Simulation summary

compound & case & theory & remark & result \\
\hline
θ-Al2Cu & Ga at the Cu position (GaCu) & RPBE & not checked against measurements & lowest principal elastic dipole moment (positive sign: defect expands the lattice) 3.8 eV; intermediate eigenvalue of the elastic dipole tensor (positive for lattice expansion) 3.8 eV; maximum eigenvalue of the elastic dipole tensor Pij (positive = expansive) 5.1 eV \\
tetragonal P42/nmc ZrO2 with In and Nb substituting 3.12% and 3.12% of the cations, respectively & 0 GPa, Zr30InNbO64 quasirandom supercell, single configuration & hybrid DFT (HSE06) & not checked against measurements & ε∞ (mean) 4.74 \\
N DB with two Si back bonds near the Si3N4/(111) Si interface & 0.8 Å into the a-Si3N4 from interface 1 & hybrid DFT (HSE06) & one site in one model; one charge is only metastable; the glass itself may hold the carrier; a nearby site is lower; a lower state of another sort isn't counted; this method missed its lab check & E(+1/0) − EV, with EV of Si -0.88 eV; (+1/0) charge transition level below the CBM of Si 2.00 eV; thermodynamic transition level ε(+1/0) relative to the valence band maximum of amorphous Si3N4 0.61 eV; trap depth below the conduction band of amorphous Si3N4, +1/0 transition 3.83 eV \\
gas-phase dissociative ionization e⁻ + BH2(SiMe3) → BH(SiMe3)⁺ + H + 2 e⁻ & - & PBE0-D3(BJ)//ωB97X-D3(BJ) & not checked against measurements & thermochemical threshold at 0 K 11.07 eV \\
bicrystal of bcc Mo with interstitial C at the asymmetric Σ33 33.6° boundary (-2 -13 5)∥(-3 -3 2) & stability rank 3 (of 76 sites, from the most stable down) by ML interatomic potential, 0.72 solute atoms per nm² of area & DFT-PBEsol & not checked against measurements & segregation energy, E_seg = E(segregated) − E(most stable site in bulk Mo) -2.21 eV \\
second intermediate in the aqueous cleavage of the Si-O bond of Si(OH)2-O in the ring Si(OH)2O(SiH2O)2 (a cluster model of strained SiO2) by water (helped by H3PO4) & 3 further explicit waters, etchant at 1 mol/L, associative path; at this point: adduct & B3LYP-D4/C-PCM & - & Si–O_LG distance (LG: leaving group) 1.665 angstrom \\
parallel bilayer of CdI2-type CaCl2 on InSe in AbbA AbC stacking & stacking written from the bottom layer up, anion sites capitalized, lattice mismatch fully accommodated by strain & optB86b-vdW & not checked against measurements; sensitive to the choice of valence shells & E − E(AbbA BcA) 70.21 meV per unit cell; vdW gap d_vdW (atomic plane to atomic plane) 3.749 angstrom \\
water-induced Si-C bond scission in the Si(OH)3-CH2CH2SiH3 cluster model of SiC or SiCO in aqueous solution & direct mechanism in pure water, no adduct, 3 extra explicit H2O & PBE0-D3(BJ)/SMD//B3LYP-D4 & this method missed its lab check; the change with temperature is unreliable & base-10 logarithm of the per-bond Eyring rate (s⁻¹) in neat water at 80 °C -17.8; base-10 logarithm of the per-bond Eyring rate (s⁻¹) in neat water at 160 °C -13.9 \\